[PBEsol+U+SOC] Pb4SSe2Te (P-4m2): computed Eg^dir = 0.224 eV
[HSE06+D3(BJ)] trigonal HfPtSSe3 (P3m1, No. 156): computed E_gap = 0.38 eV
[MS2] trigonal Ca2HgZn3O6 (P3m1, No. 156) (remark: doubtful: it includes the strain energy of another functional's geometry): heat of formation = -1.65 eV atom⁻¹
[DFT (PBEsol)] hexagonal SrHfAu2Ga2 (P-6m2, No. 187): compression modulus = 85 GPa